First-principles data

formula & case & method & remark & harmonic wavenumber of the guest with the glass held still (highest mode) [cm-1] & harmonic wavenumber of the guest with the glass held still (2nd highest mode) [cm-1] & harmonic wavenumber of the guest with the glass held still (3rd highest mode) [cm-1] & harmonic wavenumber of the guest with the glass held still (4th highest mode) [cm-1] & harmonic wavenumber of the guest with the glass held still (5th highest mode) [cm-1] & harmonic wavenumber of the guest with the glass held still (6th highest mode) [cm-1] \\
\hline
glassy LaAlO$_3$ & one N2 molecule, solute at rest in its lowest-energy site in one amorphous cell, centred 2.43 Å from the nearest atom of the solute-free host, minimum solute–host separation r(N–O) = 2.57 Å & r2SCAN+rVV10 & a learned potential made the glass; bonds of the glass change & 2410 & 340 & 300 & 260 & 200 & 120 \\